Calculated properties

Formula  Space group  Case  Functional  me* [mₑ]
Ti2ZrBa3O9  P4mm  at a pressure of 10 GPa  PBEsol  0.60